First-principles data

At the r2SCAN-D4/SMD//B3LYP-D4 level, the aqueous cleavage of the Si-Si bond of SiF3-SiH2SiH3 (a cluster model of silicon) by OH⁻ (3 further explicit waters, etchant at 1 mol/L, associative path) (remark: this method missed its lab check; no saddle was found, so a constrained structure stands in for it) shows a relative Gibbs energy of TS1 (Si-O formation, 25 °C, separated reactants taken as zero) of 40.4 kJ mol⁻¹.

At the LC-ωPBE-D3(BJ)/SMD//B3LYP-D4 level, aqueous Ge–Ge hydrolysis of the germanium model cluster Ge(GeH3)(OH)2–GeH3 (4 further explicit waters, in pure water, associative path) (remark: this method missed its lab check; in ωB97M-V/SMD it lies below a neighboring minimum, so is no barrier from that side) shows a Gibbs free energy of the first transition state (Ge-O bond formation and 2 H transfers) relative to the separated reactants at 25 °C of 93.7 kJ mol⁻¹, a Gibbs free energy ΔG at 25 °C of the second transition state, in which the Ge–Ge bond breaks, referenced to infinitely separated reactants of 146.1 kJ mol⁻¹ and a Gibbs free energy of TS3 (H transfer) relative to the separated reactants at 25 °C of 142.9 kJ mol⁻¹.

At the ωB97M-V/SMD//B3LYP-D4 level, H3O⁺-assisted Si–O bond scission of Si(OH)F2-OH by aqueous HF (3 further explicit waters, etchant at 1 mol/L, its parts already together, associative path) (remark: this method missed its lab check) shows a Gibbs free energy difference ΔG at 25 °C of transition state 1 (Si-F formation accompanied by H transfer) with respect to the sum of the isolated reactants of 44.8 kJ mol⁻¹, a G(first intermediate, adduct) − G(separated reactants) at 25 °C of 19.3 kJ mol⁻¹ and a Gibbs free energy of the second intermediate (adduct) relative to the separated reactants at 25 °C of 5.8 kJ mol⁻¹.

At the r2SCAN-D4/SMD//B3LYP-D4 level, the aqueous oxidation of the Ge-Ge bond of GeH(GeH3)(OH)-GeH3 (a cluster model of germanium) by peracetic acid with HF (3 further explicit waters, etchant at 1 mol/L, its parts already together, multistep oxidation) (remark: this method missed its lab check; the vibrations don't confirm a saddle) shows a Gibbs free energy difference ΔG at 25 °C of transition state 1 (Ge-O formation accompanied by H transfer) with respect to the sum of the isolated reactants of 44.6 kJ mol⁻¹.